Calculated properties

ordered HfS₁.₅Se₀.₅ (space group P3m1, No. 156), shear strain of +3.38% between the [0001] and [112̄0] directions; PBE+D3(BJ); mean distance to the nearest neighbour: 2.561 Å; shortest distance from Hf to its first shell of neighbours: 2.532 Å; longest distance from Hf to its first shell of neighbours: 2.671 Å
tin(IV) nitride (space group I4̄3d, No. 220); PET-MAD-S 1.6 (machine-learned potential); energy of formation: 0.2 eV per atom